Simulation summary

Q: What does DFT (LDA) give for CuGeP2 in I-42d (+2% biaxial strain in the (001) plane, other dimensions held)?
A: The DOS near E_F (about ±0.2 eV) is 0.491 states/eV per atom, the E_strain is 8.610 meV/atom and the ⟨σ_∥⟩ (tension positive) is 3.806 GPa.

Q: What does rMS-RPBEl give for VPtGe in No. 11 ((100)-plane biaxial strain: +1.5%)?
A: The DOS near E_F (about ±0.2 eV) is 0.530 states/eV per atom.

Q: What does HISS give for dinickel boride (Ni2B) in No. 140 (-2.4% axial strain in the [001] direction)?
A: The DOS near E_F (about ±0.2 eV) is 0.353 states/eV per atom, the E_strain is 5.000 meV/atom and the uniaxial tensile stress (negative in compression) is -7.516 GPa.

Task: estimate the optB88-vdW result for Ag2RhCu in No. 99 (lattice fixed to that of Ir2RhCu).
Answer: DOS near E_F (about ±0.2 eV) 0.928 states/eV per atom and average band velocity magnitude at E_F 3.312 10⁵ m/s

Task: estimate the SCAN result for LuAg2In in No. 225 (lattice fixed to that of ScAg2In).
Answer: DOS near E_F (about ±0.2 eV) 0.301 states/eV per atom and average band velocity magnitude at E_F 8.119 10⁵ m/s

Task: estimate the DFT-PBEsol result for LaRu2As2 in No. 139.
Answer: DOS near E_F (about ±0.2 eV) 0.510 states/eV per atom, polycrystalline shear modulus in the Voigt-Reuss-Hill approximation 62.27 GPa, modulus of elasticity (Hill average) 158.5 GPa, elastic constant C11 251.3 GPa, elastic constant C12 116.6 GPa and elastic constant C13 86.26 GPa

Q: What does DFT (LDA) give for Ir2Ru in No. 71?
A: The DOS near E_F (about ±0.2 eV) is 0.827 states/eV per atom and the average band velocity magnitude at E_F is 6.182 10⁵ m/s.

Q: What does DFT-PBEsol give for Ti3S3Se2Te in R3 (at 0.5 GPa)?
A: The DOS near E_F (about ±0.2 eV) is 0.330 states/eV per atom.

Task: estimate the PBEsol+SOC result for MnCoIrSn in Pmmm.
Answer: DOS near E_F (about ±0.2 eV) 0.673 states/eV per atom, maximum local spin moment 3.362 μ_B and largest single-atom μ_orb (magnitude) 0.066 μ_B

Task: estimate the WC result for Ca2DyS3 in No. 164.
Answer: DOS near E_F (about ±0.2 eV) 2.937 states/eV per atom, near-E_F spin polarization -94.24 % and maximum local spin moment 4.550 μ_B

Q: What does HSEsol+SOC give for Pb3Ge5 in No. 38 ((010)-plane biaxial strain: +2.25%)?
A: The DOS near E_F (about ±0.2 eV) is 0.111 states/eV per atom, the E_strain is 8.747 meV/atom and the ⟨σ_∥⟩ (tension positive) is 2.118 GPa.

Q: What does DFT-PBEsol give for C54 niobium disilicide?
A: The DOS near E_F (about ±0.2 eV) is 0.330 states/eV per atom.

Task: estimate the DFT-r2SCAN result for CuAu2AsTe4 in No. 121.
Answer: DOS near E_F (about ±0.2 eV) 0.450 states/eV per atom

Q: What does optB86b-vdW give for LaTiAu2Ga in No. 119?
A: The DOS near E_F (about ±0.2 eV) is 0.813 states/eV per atom.

Task: estimate the DFT-r2SCAN result for Y4ZrCu in No. 123.
Answer: DOS near E_F (about ±0.2 eV) 1.116 states/eV per atom, unscreened plasma energy averaged over polarisation directions 2.703 eV, in-plane Drude plasma frequency 3.153 eV, Drude plasma energy ħω_p along the c axis 1.428 eV, directionally averaged resistivity–mean free path product 19.78 10⁻¹⁶ Ω m² and bulk resistivity × MFP, basal plane 14.79 10⁻¹⁶ Ω m²

Task: estimate the OFR2 result for ScMoV4 in No. 216 (lattice fixed to that of ScMoCr4).
Answer: DOS near E_F (about ±0.2 eV) 1.656 states/eV per atom